Calculated properties

formula, case, functional, remark, nuclear quadrupole coupling constant C_Q of ¹⁷O [MHz]
a-InGaZnO4 (cooling rate 270 K/ps), "O atom (bonded to 2 Ga and 1 Zn; 2.88 Å from the defect) at interstitial H (charge -1; as a hydroxyl; nearest metals Ga at 2.6 Å, Zn at 2.6 Å, Ga at 2.7 Å, Zn at 2.7 Å and In at 3.0 Å)", LAK on r²SCAN geometries, "such values missed their lab check; a learned potential made the glass; it may ionize in a larger cell; metals trap two of the electrons, and in HSE06 such forms are almost never as stable as charge +1; includes a lasting rearrangement of the glass", 5.24